crystal & symmetry & case & functional & result \\
\hline
CoPd$_5$ & P-6m2, #187 & biaxially strained by +1.6% in the (0001) plane, cell otherwise fixed & vdW-DF & net moment 0.53 μB/atom \\
CsKZn$_2$As$_2$ & P-3m1, #164 & - & r2SCAN & hole mass (harmonic mean over directions) 0.139 m_e; shear modulus (Hill average) 24.86 GPa; Young's modulus (Hill average) 60.39 GPa; elastic constant C11 99.40 GPa; elastic constant C12 27.41 GPa \\
MgVO$_2$ & C2/m, #12 & - & PBEsol & volume 9.3 Å³/atom \\
Ag$_2$CaSnO$_4$ & P2/m, #10 & - & SevenNet-l3i5 (machine-learned potential) & volume 14.3 Å³/atom \\
Ag$_7$In & Fm-3m, #225 & - & HSE06 & volume 18.2 Å³/atom \\
SrCuZnAs$_2$ & I-4m2, #119 & - & LDA & density of states within about 0.2 eV of the Fermi level 0.353 states/eV per atom \\
silver indium diselenide & R-3m, #166 & [0001]–[11-20] shear strain: +1.2% & r2SCAN & density of states within about 0.2 eV of the Fermi level 0.187 states/eV per atom; mean Fermi velocity 3.423 10⁵ m/s; energy relative to the unstrained cell -0.198 meV/atom; shear stress -0.149 GPa \\
Ca$_2$BiNbO$_6$ & C2/m, #12 & - & r2SCAN & transverse speed of sound in a polycrystal 3.112 km/s; elastic Debye temperature 431.4 K \\